Calculated properties

| compound | symmetry | method | volume per atom [Å³ per atom] |
|---|---|---|---|
| MgIrP | P-6m2 | r2SCAN | 16.7 |